DFT results

a Ga dangling bond (backed by two As and one O) with Mg in place of the Ga near the interface of Al2O3 on cation-terminated In0.5Ga0.5As(001) (interface 2: In₀.₅Ga₀.₅As(001)/Al₂O₃, lower In₀.₅Ga₀.₅As face, cation termination, 0.3 Å into In₀.₅Ga₀.₅As) was studied in HISS (remark: one site in one model; shallow levels aren't counted; the defect moves or rebonds away from this site), where its sole stable charge state within the In₀.₅Ga₀.₅As band gap equals 0.00 e.